Mn at the Σ11 (332)[1-10] symmetric tilt grain boundary in fcc Cu (substituting for Cu, 3.34 solute atoms per nm²) was studied in LDA + Landauer transport (remark: the same calculation in r2SCAN missed its lab check on pure metals' clean boundaries; the functionals differ widely on the added resistance; what a magnetic solute adds depends strongly on the functional; may not be converged), where its spin-up RA product equals 0.424 fΩ m² and its spin-down resistance-area product equals 0.734 fΩ m².
the fcc Cu(001) / Ru-terminated CsCl-type RuAl(001) junction (layers listed bottom to top, 13:10 commensurate supercell, up to 1.7% strain, close-packed directions misaligned by 15° between successive crystals) was studied in r²SCAN + Landauer transport (remark: this method missed its lab check on sharp joins of pure metals; an idealized interface; a layer is distorted or partly rebuilt; a lower structure may exist), where its spin-up RA product equals 2.84 fΩ m² and its spin-down resistance-area product equals 3.02 fΩ m².